Relaxed structures from a DFT study of Y on Zr's site next to Y on Zr's site in ZrSiO4 (I41/amd)

They can include metastable forms and reference structures, such as a clean host or a free molecule. Learned potentials proposed many of the starting structures, and made any amorphous part.

A periodic cell (O120Si30Y2Zr28, net moment 2 μB), relaxed in HSE06:
180
Lattice="-9.9233 3.3078 -8.9489 3.3078 9.9233 8.9489 9.9233 -3.3078 -8.9489" pbc="T T T"
O 0.055 1.153 -15.979
O 1.151 3.316 -14.369
O 1.204 -0.04 -13.82
Zr 3.294 -0.006 -13.419
Si -0.182 3.317 -13.34
O -3.359 2.087 -12.994
O 3.304 2.056 -12.92
O -0.033 2.081 -12.341
O -0.042 4.548 -12.334
Si -3.332 3.306 -11.927
Si 3.302 3.308 -11.899
O 2.07 -0.018 -11.513
O 4.508 -0.022 -11.511
O 2.092 6.633 -11.502
O -2.094 3.303 -10.874
O -4.534 3.307 -10.843
O 2.076 3.314 -10.834
O 4.526 3.301 -10.833
Si 3.286 -0.006 -10.444
Zr -6.624 3.268 -10.445
Zr 0.002 3.316 -10.396
Si 3.317 6.617 -10.441
O 6.569 -1.212 -10.033
O -0.013 1.226 -10.023
O 6.558 1.213 -10.033
O 0.017 5.409 -10.02
O -3.315 1.222 -9.374
O 3.269 1.215 -9.379
O -3.257 5.394 -9.383
O 3.32 5.395 -9.374
O 3.32 7.828 -9.365
Si -0.026 0.014 -8.952
Si 6.499 0.001 -8.962
Zr -3.316 3.312 -8.95
Si 0.037 6.625 -8.953
Zr 3.315 3.3 -8.946
O -7.827 3.26 -8.559
O -5.403 3.293 -8.527
O -1.213 3.313 -8.53
O 1.212 3.312 -8.518
O 5.406 3.301 -8.523
O 1.183 0.016 -7.878
O 5.279 -0.003 -7.901
O 7.657 0.002 -7.856
O -1.169 6.622 -7.876
O 1.251 6.617 -7.884
O 5.409 6.599 -7.88
Zr 3.245 -0.008 -7.46
Si -6.628 3.259 -7.464
Si 6.62 3.297 -7.454
Zr -3.218 6.618 -7.454
Zr 3.333 6.601 -7.465
Si -0.003 3.316 -7.448
O -3.287 4.525 -7.051
O -3.32 2.102 -7.041
O 3.298 2.085 -7.044
O 3.32 4.514 -7.045
O 3.306 8.66 -7.028
O 6.588 -2.094 -6.375
O -0.014 2.101 -6.379
O 6.593 2.09 -6.373
O -6.686 4.466 -6.402
O 0.008 4.53 -6.38
O 6.626 4.514 -6.383
O 0.018 8.711 -6.388
Zr -0.027 0.014 -5.959
Zr 6.524 -0.003 -5.97
Si -3.314 3.318 -5.97
Si 3.309 3.299 -5.976
Zr 0.061 6.623 -5.964
Zr 6.624 6.6 -5.962
Si 3.312 9.875 -5.961
Y -6.462 6.618 -5.92
O -4.351 6.613 -5.568
O 2.055 -0.001 -5.54
O 4.475 -0.007 -5.548
O 8.581 0.004 -5.469
O -1.973 6.618 -5.523
O 2.123 6.599 -5.546
O 4.545 6.597 -5.542
O -4.533 3.332 -4.9
O -2.099 3.314 -4.901
O 2.094 3.303 -4.906
O 4.519 3.302 -4.894
O 8.71 3.322 -4.897
O -2.098 9.915 -4.893
O 2.09 9.911 -4.892
Si 3.27 -0.01 -4.471
Zr -0.009 3.315 -4.478
Zr 6.622 3.303 -4.474
Si -3.192 6.615 -4.462
Si 3.332 6.601 -4.472
Zr -0.005 9.923 -4.474
O 6.622 5.393 -4.05
O 0.038 7.837 -4.053
O 6.614 7.826 -4.053
O -0.014 1.22 -4.05
O 6.563 1.221 -4.041
O 0.037 5.4 -4.045
O -6.608 7.871 -3.967
O -3.308 1.23 -3.403
O 3.29 1.206 -3.404
O -3.252 5.402 -3.391
O 3.319 5.389 -3.401
O 9.907 5.42 -3.398
O -3.262 7.827 -3.391
O 3.318 7.818 -3.399
Zr -3.319 3.314 -2.988
Zr 3.305 3.299 -3.028
Zr 9.931 3.347 -2.979
Si 0.02 6.621 -2.98
Si 6.619 6.613 -2.981
Zr -3.308 9.908 -2.986
Zr 3.299 9.901 -2.983
O -1.219 3.314 -2.591
O 1.23 3.301 -2.589
O 7.84 3.308 -2.581
O -5.391 9.942 -2.562
O -1.219 9.915 -2.567
O 1.212 9.932 -2.565
O 5.4 3.312 -2.55
O 1.214 -0.018 -1.922
O -1.201 6.637 -1.913
O 1.236 6.633 -1.911
O 5.402 6.606 -1.91
O 7.833 6.623 -1.908
Si 0.005 3.307 -1.525
Si 6.638 3.309 -1.497
Zr -3.298 6.609 -1.487
Zr 3.315 6.637 -1.492
Zr 9.922 6.631 -1.489
Si -0.005 9.926 -1.494
O 3.349 2.067 -1.09
O 3.338 4.534 -1.083
O 9.936 4.534 -1.073
O -3.309 8.693 -1.073
O 3.296 8.721 -1.076
O -3.293 11.119 -1.077
O -0.01 2.052 -0.508
O 0.002 4.559 -0.504
O 6.666 4.528 -0.43
O 0 8.712 -0.422
O 6.576 8.701 -0.422
Si 3.488 3.298 -0.083
Zr 0.013 6.62 -0.005
Zr 6.619 6.615 -0.001
Si -3.301 9.906 -0.002
Zr -6.614 13.226 -0.005
O -2.084 6.591 0.424
O 4.524 6.627 0.417
O 8.712 6.623 0.418
O 11.142 6.636 0.424
O 2.102 6.655 0.396
O 2.155 3.299 0.946
O 4.649 3.303 0.994
O -2.088 9.909 1.068
O 2.069 9.942 1.067
Y -0.155 3.305 1.445
Si 9.924 6.622 1.494
Si 3.302 6.663 1.486
Zr -0.01 9.938 1.487
O 6.642 5.401 1.9
O 0.069 5.457 1.926
O 6.596 7.827 1.913
O -0.002 7.875 1.916
O 3.251 5.462 2.555
O 3.308 7.878 2.553
O -3.307 11.972 2.557
Si 6.613 6.609 2.98
Si 0.011 6.664 2.989
O -1.221 9.937 3.405
O 1.205 9.939 3.405
O 5.395 6.595 4.05
O 1.21 6.663 4.084
Zr 3.304 6.621 4.479
Si -0.008 9.941 4.475
O 3.294 8.71 4.89
O 6.602 8.696 5.547
Si 3.297 9.922 5.966
O 2.081 9.904 7.036

A periodic cell (O120Si30Y2Zr28, charge -1, net moment 1 μB), relaxed in HSE06:
180
Lattice="-9.9233 3.3078 -8.9489 3.3078 9.9233 8.9489 9.9233 -3.3078 -8.9489" pbc="T T T"
O 0.009 1.113 -16.02
O 1.151 3.313 -14.451
O 1.206 -0.028 -13.829
Zr 3.296 0.009 -13.423
Si -0.048 3.315 -13.404
O -3.365 2.082 -12.987
O 3.331 2.048 -12.9
O -0.021 2.098 -12.32
O -0.021 4.531 -12.318
Zr -0.004 0.017 -11.936
Si -3.329 3.306 -11.928
Si 3.315 3.309 -11.895
O 2.077 -0.018 -11.513
O 4.518 -0.031 -11.503
O 2.092 6.637 -11.503
O -2.107 3.306 -10.862
O -4.536 3.305 -10.846
O 2.091 3.312 -10.829
O 4.533 3.303 -10.821
Si 3.292 -0.008 -10.443
Zr -6.621 3.27 -10.448
Zr -0.003 3.316 -10.439
Si 3.314 6.62 -10.441
O 6.587 -1.217 -10.028
O -0.009 1.229 -10.02
O 6.577 1.209 -10.027
O 0.008 5.407 -10.015
O -3.317 1.223 -9.375
O 3.279 1.212 -9.377
O -3.273 5.398 -9.38
O 3.316 5.397 -9.376
O 3.314 7.828 -9.362
Si -0.017 0.019 -8.95
Si 6.526 -0.005 -8.953
Zr -3.311 3.314 -8.953
Zr 9.92 -3.307 -8.948
Zr 3.308 3.3 -8.949
Si 0.019 6.622 -8.95
O -7.823 3.266 -8.559
O -5.4 3.286 -8.532
O -1.217 3.313 -8.531
O 1.214 3.314 -8.52
O 5.399 3.299 -8.516
O 1.194 0.019 -7.878
O 5.297 -0.006 -7.905
O -1.187 6.622 -7.871
O 1.236 6.615 -7.882
O 5.406 6.594 -7.881
O 7.684 0 -7.847
Zr 3.266 -0.008 -7.458
Si -6.622 3.256 -7.465
Si -0.004 3.317 -7.456
Si 6.618 3.3 -7.452
Zr 3.324 6.6 -7.467
Zr -3.253 6.617 -7.437
O -3.317 2.103 -7.039
O 3.299 2.084 -7.041
O -3.29 4.524 -7.046
O 3.314 4.514 -7.045
O 3.312 8.638 -7.015
O 6.593 -2.1 -6.376
O -0.01 2.105 -6.38
O 6.599 2.093 -6.371
O -6.66 4.454 -6.398
O 0.003 4.53 -6.382
O 6.626 4.515 -6.381
O 0.012 8.707 -6.388
Zr -0.018 0.017 -5.959
Zr 6.576 -0.004 -5.96
Si -3.313 3.316 -5.966
Si 3.309 3.3 -5.978
Zr 0.041 6.62 -5.964
Zr 6.622 6.602 -5.96
Si 3.308 9.872 -5.967
Y -6.589 6.623 -5.908
O 4.493 -0.009 -5.551
O -4.398 6.613 -5.566
O 2.068 -0.003 -5.541
O -2.003 6.616 -5.52
O 2.111 6.598 -5.545
O 4.54 6.591 -5.542
O 8.584 0.003 -5.427
O -4.527 3.317 -4.893
O -2.096 3.313 -4.897
O 2.093 3.305 -4.907
O 4.52 3.306 -4.897
O 8.71 3.322 -4.895
O -2.096 9.911 -4.893
O 2.09 9.913 -4.892
Si 3.287 -0.01 -4.476
Zr -0.008 3.314 -4.475
Zr 6.626 3.301 -4.472
Si -3.235 6.612 -4.467
Si 3.325 6.61 -4.474
Zr -0.002 9.925 -4.473
O 0.028 7.836 -4.055
O 6.613 7.829 -4.056
O -0.006 1.221 -4.049
O 6.557 1.225 -4.035
O 0.029 5.4 -4.047
O 6.623 5.395 -4.05
O -6.589 7.88 -3.948
O -3.305 1.223 -3.398
O 3.296 1.209 -3.412
O -3.269 5.399 -3.39
O 3.314 5.396 -3.404
O 9.91 5.41 -3.401
O -3.279 7.825 -3.391
O 3.317 7.829 -3.403
Zr -3.314 3.31 -2.981
Zr 3.306 3.303 -3.032
Zr 9.931 3.31 -2.983
Si 0.015 6.621 -2.981
Si 6.619 6.617 -2.984
Zr -3.31 9.907 -2.985
O -1.212 3.315 -2.585
O 1.233 3.302 -2.585
O 5.401 3.32 -2.555
O 7.837 3.306 -2.577
O -1.22 9.911 -2.565
O 1.211 9.933 -2.566
O -5.389 9.952 -2.557
O 1.22 -0.019 -1.926
O -1.206 6.633 -1.915
O 1.235 6.636 -1.917
O 5.402 6.611 -1.914
O 7.832 6.624 -1.909
Si 0.01 3.305 -1.511
Si 6.634 3.311 -1.494
Zr -3.301 6.607 -1.485
Zr 9.924 6.619 -1.493
Zr 3.312 6.652 -1.499
Si -0.004 9.925 -1.493
O 3.37 2.07 -1.108
O 3.352 4.541 -1.094
O 9.924 4.528 -1.073
O -3.311 8.695 -1.074
O 3.3 8.728 -1.077
O -3.293 11.119 -1.076
O -0.006 2.048 -0.505
O 0.015 4.562 -0.499
O 6.653 4.531 -0.43
O 0.002 8.714 -0.42
O 6.58 8.7 -0.421
Si 3.495 3.301 -0.098
Zr 0.006 6.618 0.002
Zr 6.617 6.616 -0.002
Si -3.303 9.906 -0.001
O -2.096 6.612 0.416
O 4.526 6.64 0.411
O 8.705 6.622 0.42
O 11.131 6.611 0.414
O 2.105 6.658 0.395
O 2.139 3.307 0.88
O 4.63 3.302 1.001
O -2.089 9.909 1.069
O 2.076 9.949 1.067
Y -0.108 3.308 1.518
Si 9.921 6.617 1.492
Si 3.307 6.673 1.484
Zr -0.006 9.943 1.487
O 6.634 5.404 1.903
O 0.017 5.504 1.879
O 6.6 7.828 1.914
O 0.003 7.902 1.931
O 3.308 7.892 2.546
O 3.28 5.482 2.559
O -3.309 11.963 2.551
Si 6.613 6.611 2.983
Si 0.006 6.67 2.982
O -1.22 9.942 3.409
O 1.211 9.949 3.408
O 5.399 6.61 4.056
O 1.21 6.654 4.071
Zr 3.302 6.612 4.474
Si -0.005 9.934 4.478
O 3.298 8.711 4.886
O 6.612 8.698 5.546
Si 3.302 9.919 5.965
O 2.084 9.902 7.032

A periodic cell (O120Si30Y2Zr28, charge -2), relaxed in HSE06:
180
Lattice="-9.9233 3.3078 -8.9489 3.3078 9.9233 8.9489 9.9233 -3.3078 -8.9489" pbc="T T T"
O -0.01 1.106 -16.016
O 1.157 3.311 -14.405
O 1.204 -0.031 -13.826
Zr 3.302 0.013 -13.425
Si -0.057 3.309 -13.39
O -3.36 2.079 -12.985
O 3.328 2.041 -12.901
O -0.036 2.091 -12.306
O -0.038 4.527 -12.305
Zr -0.002 0.004 -11.928
Si -3.327 3.305 -11.93
Si 3.31 3.308 -11.909
O 2.078 -0.021 -11.505
O 4.523 -0.032 -11.498
O 2.087 6.639 -11.499
O -2.109 3.299 -10.858
O -4.534 3.309 -10.848
O 2.089 3.31 -10.832
O 4.526 3.305 -10.825
Si 3.297 -0.009 -10.441
Zr -6.622 3.308 -10.443
Zr -0.005 3.311 -10.435
Si 3.31 6.624 -10.439
O 6.601 -1.215 -10.028
O -0.004 1.221 -10.014
O 6.59 1.212 -10.028
O 0.003 5.405 -10.009
O -3.318 1.221 -9.375
O 3.286 1.212 -9.374
O -3.262 5.393 -9.387
O 3.31 5.398 -9.375
O 3.311 7.83 -9.358
Zr -3.315 3.317 -8.954
Zr 3.307 3.301 -8.951
Si -0.011 0.007 -8.948
Si 6.561 -0.002 -8.949
Si 0.005 6.622 -8.946
O -7.824 3.273 -8.547
O -5.401 3.29 -8.533
O -1.218 3.307 -8.528
O 1.214 3.311 -8.52
O 5.397 3.301 -8.519
O 1.203 0.017 -7.877
O 5.321 -0.004 -7.908
O -1.201 6.623 -7.868
O 1.226 6.617 -7.881
O 5.401 6.587 -7.884
O 7.724 0 -7.849
Zr 3.284 -0.005 -7.457
Si -6.619 3.252 -7.458
Si -0.003 3.315 -7.455
Si 6.617 3.302 -7.456
Zr -3.3 6.619 -7.45
Zr 3.317 6.6 -7.465
O -3.318 2.1 -7.041
O 3.303 2.086 -7.039
O -3.296 4.521 -7.047
O 3.311 4.512 -7.043
O 3.312 8.632 -7.008
O 6.599 -2.102 -6.378
O -0.005 2.103 -6.381
O 6.602 2.095 -6.376
O -6.613 4.413 -6.355
O 0.003 4.53 -6.385
O 6.624 4.515 -6.382
O 0.009 8.707 -6.389
Zr -0.011 0.016 -5.958
Zr 6.606 -0.003 -5.974
Si -3.311 3.314 -5.968
Si 3.309 3.301 -5.968
Y -6.625 6.615 -5.977
Zr 0.022 6.62 -5.966
Zr 6.618 6.599 -5.961
Si 3.305 9.869 -5.963
O 4.507 -0.008 -5.555
O -4.417 6.615 -5.574
O 2.08 -0.001 -5.542
O -2.015 6.62 -5.515
O 2.103 6.598 -5.546
O 4.534 6.588 -5.543
O 8.591 -0.002 -5.425
O -4.516 3.299 -4.885
O -2.091 3.315 -4.905
O 2.092 3.305 -4.903
O 4.524 3.308 -4.895
O 8.707 3.326 -4.891
O -2.091 9.913 -4.894
O 2.088 9.904 -4.886
Si 3.301 -0.007 -4.478
Zr -0.001 3.314 -4.472
Zr 6.621 3.299 -4.47
Si -3.255 6.617 -4.474
Si 3.317 6.609 -4.476
Zr 0 9.926 -4.472
O 0.026 7.838 -4.058
O 6.612 7.828 -4.058
O -0.004 1.218 -4.049
O 6.568 1.222 -4.037
O 0.02 5.404 -4.049
O 6.625 5.395 -4.049
O -6.593 7.883 -3.951
O -3.303 1.221 -3.397
O 3.303 1.211 -3.415
O -3.284 5.403 -3.395
O 3.31 5.395 -3.409
O 9.91 5.409 -3.402
O -3.295 7.831 -3.396
O 3.313 7.824 -3.402
Zr -3.311 3.311 -2.983
Zr 3.311 3.305 -2.989
Zr 9.928 3.307 -2.981
Si 0.009 6.624 -2.982
Si 6.619 6.618 -2.984
Zr -3.312 9.919 -2.981
O -1.22 3.311 -2.599
O 1.217 3.306 -2.591
O 5.415 3.316 -2.566
O 7.84 3.306 -2.576
O -1.22 9.91 -2.563
O 1.211 9.928 -2.562
O -5.391 9.954 -2.552
O 1.22 -0.023 -1.925
O -1.217 6.647 -1.925
O 1.228 6.637 -1.919
O 5.403 6.611 -1.913
O 7.834 6.629 -1.912
Si -0.004 3.308 -1.515
Si 6.633 3.311 -1.494
Zr -3.306 6.612 -1.491
Zr 3.308 6.611 -1.496
Zr 9.926 6.62 -1.493
Si -0.005 9.921 -1.491
O 3.344 2.088 -1.12
O 3.342 4.525 -1.118
O 9.916 4.527 -1.073
O -3.314 8.702 -1.078
O 3.301 8.715 -1.072
O -3.296 11.13 -1.073
O -0.024 2.04 -0.524
O -0.022 4.574 -0.523
O 6.666 4.537 -0.439
O 0.002 8.711 -0.417
O 6.588 8.701 -0.417
Zr 0 0.013 0.003
Si 3.364 3.307 -0.034
Zr 0.004 6.603 0.001
Zr 6.614 6.613 -0.002
Si -3.306 9.913 -0.002
O -2.101 6.624 0.41
O 2.102 6.646 0.402
O 4.526 6.635 0.411
O 8.705 6.626 0.419
O 11.129 6.602 0.411
O 2.149 3.304 0.981
O 4.639 3.31 0.95
O -2.09 9.905 1.066
O 2.08 9.951 1.068
Y 0.008 3.308 1.502
Si 9.922 6.616 1.49
Si 3.309 6.67 1.488
Zr -0.004 9.94 1.486
O 6.631 5.41 1.903
O -0.004 5.51 1.88
O 6.605 7.832 1.914
O 0.005 7.907 1.937
O 3.302 7.907 2.534
O -3.314 11.94 2.537
O 3.316 5.51 2.592
Si 6.616 6.615 2.984
Si 0.001 6.671 2.984
O -1.22 9.941 3.408
O 1.213 9.952 3.409
O 1.207 6.65 4.072
O 5.408 6.629 4.064
Zr 3.306 6.603 4.471
Si -0.004 9.934 4.477
O 3.303 8.709 4.883
O 6.622 8.704 5.547
Si 3.304 9.915 5.964
O 2.082 9.893 7.026

A periodic cell (O120Si30Y2Zr28, net moment 2 μB), relaxed in DD-r2SCAN (25.7% exact exchange):
180
Lattice="-9.8774 3.2925 -8.9279 3.2925 9.8774 8.9279 9.8774 -3.2925 -8.9279" pbc="T T T"
O 0.061 1.153 -15.934
O 1.15 3.3 -14.331
O 1.2 -0.038 -13.791
Zr 3.279 -0.005 -13.388
Si -0.193 3.301 -13.302
O -3.344 2.077 -12.958
O 3.29 2.046 -12.884
O -0.032 2.07 -12.316
O -0.041 4.528 -12.31
Si -3.318 3.291 -11.898
Si 3.287 3.293 -11.87
O 2.059 -0.018 -11.481
O 4.488 -0.022 -11.478
O 2.083 6.603 -11.469
O -2.084 3.288 -10.854
O -4.515 3.292 -10.821
O 2.066 3.299 -10.814
O 4.507 3.286 -10.812
Si 3.27 -0.006 -10.419
Zr -6.595 3.255 -10.42
Zr 0.001 3.3 -10.371
Si 3.302 6.587 -10.416
O 6.535 -1.207 -10.005
O -0.013 1.221 -9.994
O 6.525 1.209 -10.004
O 0.018 5.383 -9.991
O -3.3 1.218 -9.356
O 3.253 1.21 -9.361
O -3.242 5.369 -9.364
O 3.306 5.37 -9.357
O 3.306 7.793 -9.347
Si -0.027 0.014 -8.93
Si 6.463 0.001 -8.942
Zr -3.301 3.296 -8.928
Zr 3.3 3.285 -8.925
Si 0.039 6.594 -8.932
O -7.792 3.247 -8.533
O -5.377 3.28 -8.499
O -1.209 3.298 -8.504
O 1.208 3.297 -8.492
O 5.379 3.286 -8.497
O 1.176 0.016 -7.864
O 5.25 -0.003 -7.887
O -1.161 6.591 -7.862
O 1.248 6.586 -7.871
O 5.384 6.57 -7.866
O 7.615 0.002 -7.842
Zr 3.227 -0.007 -7.441
Si -6.598 3.247 -7.445
Si -0.003 3.3 -7.43
Si 6.589 3.282 -7.435
Zr -3.198 6.587 -7.435
Zr 3.319 6.571 -7.447
O -3.305 2.091 -7.019
O 3.283 2.074 -7.021
O -3.27 4.506 -7.029
O 3.305 4.494 -7.022
O 3.291 8.622 -7.007
O 6.556 -2.083 -6.364
O -0.014 2.09 -6.369
O 6.561 2.079 -6.362
O -6.662 4.45 -6.391
O 0.009 4.511 -6.37
O 6.596 4.494 -6.372
O 0.019 8.67 -6.378
Zr 6.49 -0.002 -5.956
Si -3.298 3.303 -5.956
Si 3.294 3.284 -5.961
Zr -0.028 0.013 -5.944
Y -6.42 6.587 -5.901
Zr 0.065 6.592 -5.95
Zr 6.594 6.57 -5.947
Si 3.297 9.833 -5.947
O 2.043 -0.001 -5.521
O 4.453 -0.007 -5.529
O 8.541 0.004 -5.455
O -4.324 6.582 -5.549
O -1.958 6.588 -5.504
O 2.115 6.569 -5.527
O 4.526 6.567 -5.523
O -4.512 3.318 -4.893
O -2.088 3.299 -4.894
O 2.083 3.288 -4.899
O 4.5 3.287 -4.887
O 8.669 3.304 -4.892
O -2.086 9.87 -4.886
O 2.079 9.868 -4.886
Si 3.252 -0.01 -4.459
Zr -0.009 3.299 -4.466
Zr 6.592 3.289 -4.463
Si 3.319 6.571 -4.461
Zr -0.005 9.877 -4.462
Si -3.171 6.584 -4.449
O -0.014 1.215 -4.034
O 6.533 1.216 -4.027
O 0.039 5.374 -4.03
O 6.592 5.367 -4.035
O -6.576 7.834 -3.953
O 0.041 7.802 -4.038
O 6.584 7.791 -4.039
O -3.293 1.225 -3.399
O 3.274 1.202 -3.4
O -3.233 5.376 -3.387
O 3.305 5.364 -3.397
O 9.86 5.393 -3.395
O -3.244 7.792 -3.386
O 3.303 7.783 -3.396
Zr -3.304 3.298 -2.98
Zr 3.29 3.284 -3.02
Zr 9.886 3.33 -2.971
Si 0.021 6.591 -2.972
Si 6.589 6.582 -2.974
Zr -3.292 9.862 -2.978
Zr 3.284 9.856 -2.975
O -1.215 3.298 -2.579
O 1.226 3.286 -2.577
O 7.806 3.293 -2.57
O -5.364 9.897 -2.551
O -1.214 9.87 -2.555
O 1.207 9.887 -2.553
O 5.375 3.297 -2.537
O 1.209 -0.018 -1.922
O -1.196 6.607 -1.913
O 1.232 6.603 -1.91
O 5.377 6.575 -1.91
O 7.798 6.593 -1.908
Si 0.004 3.292 -1.521
Si 6.609 3.294 -1.493
Zr -3.282 6.579 -1.483
Zr 3.3 6.606 -1.489
Zr 9.876 6.6 -1.485
Si -0.005 9.88 -1.489
O 3.333 2.056 -1.081
O 3.324 4.515 -1.075
O 9.891 4.515 -1.064
O -3.293 8.653 -1.064
O 3.281 8.679 -1.068
O -3.277 11.069 -1.068
O -0.01 2.043 -0.51
O 0.002 4.539 -0.507
O 6.636 4.507 -0.433
O 0 8.671 -0.424
O 6.543 8.66 -0.425
Si 3.485 3.284 -0.089
Zr 0.013 6.589 -0.003
Zr 6.589 6.585 -0.001
Si -3.285 9.861 -0.001
Zr -6.584 13.165 -0.003
O -2.074 6.559 0.43
O 2.092 6.623 0.4
O 4.505 6.594 0.423
O 8.67 6.593 0.423
O 11.092 6.607 0.43
O 2.142 3.285 0.94
O 4.628 3.288 0.992
O -2.077 9.863 1.062
O 2.058 9.895 1.06
Y -0.166 3.29 1.438
Si 3.287 6.63 1.484
Si 9.878 6.592 1.491
Zr -0.01 9.892 1.484
O 0.076 5.427 1.928
O 6.613 5.375 1.901
O -0.002 7.837 1.917
O 6.565 7.792 1.915
O 3.231 5.431 2.543
O 3.293 7.84 2.544
O -3.292 11.917 2.547
Si 0.012 6.63 2.982
Si 6.584 6.578 2.974
O -1.217 9.891 3.403
O 1.2 9.892 3.403
O 5.37 6.563 4.035
O 1.206 6.63 4.07
Zr 3.29 6.589 4.468
Si -0.008 9.894 4.466
O 3.278 8.669 4.884
O 6.57 8.655 5.529
Si 3.281 9.875 5.952
O 2.07 9.857 7.015

A periodic cell (O120Si30Y2Zr28, charge -1, net moment 1 μB), relaxed in DD-r2SCAN (25.7% exact exchange):
180
Lattice="-9.8774 3.2925 -8.9279 3.2925 9.8774 8.9279 9.8774 -3.2925 -8.9279" pbc="T T T"
O 0.012 1.11 -15.976
O 1.147 3.298 -14.414
O 1.202 -0.03 -13.8
Zr 3.281 0.006 -13.391
Si -0.046 3.299 -13.372
O -3.35 2.071 -12.95
O 3.317 2.036 -12.862
O -0.019 2.086 -12.296
O -0.02 4.51 -12.294
Zr -0.004 0.016 -11.907
Si -3.313 3.29 -11.899
Si 3.301 3.292 -11.865
O 2.067 -0.02 -11.48
O 4.498 -0.033 -11.47
O 2.082 6.606 -11.47
O -4.516 3.29 -10.824
O -2.096 3.29 -10.84
O 2.081 3.296 -10.807
O 4.514 3.287 -10.798
Si 3.277 -0.009 -10.418
Zr -6.59 3.255 -10.422
Zr -0.003 3.3 -10.413
Si 3.3 6.589 -10.415
O 6.555 -1.214 -9.998
O -0.008 1.224 -9.99
O 6.545 1.204 -9.997
O 0.008 5.38 -9.985
O -3.301 1.217 -9.357
O 3.262 1.206 -9.359
O -3.259 5.372 -9.36
O 3.302 5.37 -9.358
O 3.3 7.792 -9.343
Zr 9.875 -3.291 -8.925
Si -0.018 0.017 -8.928
Si 6.493 -0.005 -8.931
Zr -3.295 3.298 -8.93
Zr 3.293 3.284 -8.926
Si 0.021 6.591 -8.928
O -7.787 3.252 -8.532
O -5.373 3.27 -8.505
O -1.212 3.297 -8.504
O 1.21 3.297 -8.494
O 5.373 3.283 -8.489
O 1.188 0.018 -7.863
O 5.269 -0.007 -7.889
O -1.181 6.591 -7.856
O 1.233 6.583 -7.867
O 5.381 6.562 -7.866
O 7.646 -0.002 -7.831
Zr 3.249 -0.008 -7.439
Si -6.59 3.24 -7.445
Si -0.004 3.3 -7.437
Si 6.587 3.283 -7.434
Zr -3.235 6.586 -7.417
Zr 3.31 6.569 -7.448
O -3.301 2.091 -7.016
O 3.283 2.072 -7.018
O -3.274 4.504 -7.022
O 3.299 4.493 -7.022
O 3.297 8.599 -6.993
O 6.562 -2.09 -6.364
O -0.009 2.093 -6.369
O 6.568 2.081 -6.36
O -6.628 4.433 -6.385
O 0.003 4.509 -6.371
O 6.596 4.494 -6.369
O 0.012 8.665 -6.377
Si -3.297 3.3 -5.951
Si 3.294 3.284 -5.962
Si 3.294 9.828 -5.952
Zr -0.019 0.016 -5.944
Zr 6.542 -0.005 -5.944
Y -6.554 6.587 -5.887
Zr 0.043 6.589 -5.949
Zr 6.592 6.57 -5.945
O 2.057 -0.003 -5.521
O 4.472 -0.008 -5.532
O -4.376 6.581 -5.546
O -1.991 6.585 -5.5
O 2.102 6.568 -5.526
O 4.521 6.561 -5.523
O 8.544 0.003 -5.408
O -4.506 3.3 -4.885
O -2.085 3.297 -4.889
O 2.083 3.289 -4.898
O 4.5 3.291 -4.889
O 8.669 3.305 -4.888
O -2.085 9.865 -4.885
O 2.079 9.867 -4.885
Si 3.271 -0.01 -4.463
Zr -0.008 3.298 -4.462
Zr 6.596 3.284 -4.461
Si -3.218 6.581 -4.454
Si 3.31 6.58 -4.463
Zr -0.001 9.879 -4.461
O -0.005 1.215 -4.033
O 6.526 1.219 -4.02
O 0.029 5.374 -4.031
O 6.593 5.367 -4.034
O 0.03 7.8 -4.04
O 6.584 7.793 -4.041
O -6.556 7.843 -3.932
O -3.289 1.217 -3.394
O 3.28 1.204 -3.406
O -3.252 5.372 -3.385
O 3.299 5.37 -3.401
O 9.865 5.383 -3.397
O -3.263 7.789 -3.386
O 3.302 7.793 -3.4
Zr -3.298 3.293 -2.972
Zr 3.291 3.289 -3.023
Zr 9.887 3.294 -2.975
Si 0.015 6.591 -2.973
Si 6.589 6.585 -2.976
Zr -3.294 9.861 -2.977
O -1.208 3.296 -2.573
O 1.229 3.288 -2.571
O 7.804 3.289 -2.565
O -1.215 9.864 -2.552
O 1.207 9.886 -2.553
O 5.376 3.302 -2.541
O -5.363 9.906 -2.545
O 1.215 -0.02 -1.925
O -1.202 6.605 -1.916
O 1.23 6.604 -1.917
O 5.376 6.58 -1.914
O 7.797 6.593 -1.909
Si 0.009 3.292 -1.504
Si 6.605 3.295 -1.49
Zr -3.285 6.576 -1.48
Zr 3.298 6.619 -1.496
Zr 9.878 6.587 -1.488
Si -0.004 9.878 -1.488
O 3.351 2.059 -1.094
O 3.342 4.522 -1.088
O 9.879 4.508 -1.064
O -3.296 8.653 -1.065
O 3.285 8.685 -1.068
O -3.278 11.068 -1.066
O -0.001 2.04 -0.503
O 0.009 4.542 -0.5
O 6.623 4.51 -0.433
O 0.003 8.672 -0.423
O 6.548 8.658 -0.423
Si 3.494 3.289 -0.103
Zr 0.006 6.585 0.003
Zr 6.587 6.584 -0.001
Si -3.287 9.859 0.001
O -2.085 6.581 0.422
O 2.095 6.624 0.399
O 4.507 6.608 0.417
O 8.664 6.591 0.425
O 11.081 6.581 0.42
O 2.129 3.289 0.876
O 4.61 3.291 1
O -2.077 9.862 1.062
O 2.065 9.902 1.061
Y -0.116 3.293 1.517
Si 3.292 6.639 1.481
Si 9.875 6.586 1.49
Zr -0.006 9.896 1.485
O 6.605 5.378 1.905
O 0.021 5.476 1.882
O 6.569 7.792 1.916
O 0.003 7.864 1.933
O 3.259 5.45 2.546
O 3.293 7.853 2.537
O -3.293 11.905 2.54
Si 0.007 6.637 2.976
Si 6.583 6.58 2.977
O -1.215 9.895 3.407
O 1.206 9.902 3.407
O 5.373 6.577 4.042
O 1.206 6.624 4.059
Zr 3.288 6.58 4.463
Si -0.004 9.887 4.468
O 3.283 8.668 4.881
O 6.581 8.656 5.53
Si 3.287 9.872 5.952
O 2.074 9.856 7.012
